First-principles data

compound; system; functional; remark; ¹⁷O C_Q [MHz]
InGaZnO4 in the amorphous state; "O atom (bonded to 2 In, 1 Ga and 1 Zn; 3.41 Å from the defect) at interstitial H (charge -1; as H on metal; nearest metals Zn at 1.7 Å, In at 1.9 Å, Zn at 2.7 Å, In at 2.9 Å and Ga at 3.3 Å)"; HSE06 on r2SCAN geometries; "such values missed their lab check; a learned potential made the glass; usually not the lowest form at this charge; includes a lasting rearrangement of the glass"; 1.59